DFT results

formula, symmetry, functional, result
orthorhombic CuGePS, Pca2_1, "the study of doping limits (r2SCAN, against HSE06's band edges)", p-type doping limit above the valence-band top -0.51 eV; n-type doping limit below the conduction-band bottom 0.24 eV
orthorhombic SrIn2S4, Cccm, "the study of doping limits (r2SCAN, against HSE06's band edges)", p-type doping limit above the valence-band top 0.75 eV
rhombohedral NaScS2, R-3m, "the study of doping limits (r2SCAN, against HSE06's band edges)", p-type doping limit above the valence-band top 0.15 eV; n-type doping limit below the conduction-band bottom -0.53 eV; higher doping limit 0.15 eV
orthorhombic KGe2SiP3, Pmc2_1, "the study of doping limits (r2SCAN, against HSE06's band edges)", p-type doping limit above the valence-band top 0.95 eV; n-type doping limit below the conduction-band bottom 0.62 eV; lower doping limit 0.62 eV
tetragonal ordered Mg0.5Cd0.5SnAs2, I-4, "the study of doping limits (r2SCAN, against HSE06's band edges)", p-type doping limit above the valence-band top 0.23 eV; n-type doping limit below the conduction-band bottom -0.57 eV
cubic PtAsP, P2_13, "the study of doping limits (r2SCAN, against HSE06's band edges)", p-type doping limit above the valence-band top -1.19 eV; n-type doping limit below the conduction-band bottom -0.85 eV
monoclinic CuMgBeAlS4, Pc, "the study of doping limits (r2SCAN, against HSE06's band edges)", p-type doping limit above the valence-band top 0.76 eV; n-type doping limit below the conduction-band bottom 1.91 eV
trigonal Bi6Al5IrTe6O36, P321, "the study of doping limits (r2SCAN, against HSE06's band edges)", p-type doping limit above the valence-band top 0.40 eV; n-type doping limit below the conduction-band bottom 1.39 eV
hexagonal MoTe2, -, "the study of doping limits (r2SCAN+rVV10, against HSE06's band edges)", p-type doping limit above the valence-band top -1.19 eV; n-type doping limit below the conduction-band bottom -0.85 eV
CsGaSe2-mC64, -, "the study of doping limits (r2SCAN, against HSE06's band edges)", p-type doping limit above the valence-band top -0.17 eV; n-type doping limit below the conduction-band bottom 0.05 eV
orthorhombic ordered In0.5Ga0.5Sb, Pna2_1, "the study of doping limits (r2SCAN+rVV10, against HSE06's band edges)", p-type doping limit above the valence-band top -0.86 eV; n-type doping limit below the conduction-band bottom -0.37 eV
GeSi6C7, P63, "the study of doping limits (r2SCAN, against HSE06's band edges)", p-type doping limit above the valence-band top -0.64 eV; n-type doping limit below the conduction-band bottom -0.61 eV; higher doping limit -0.61 eV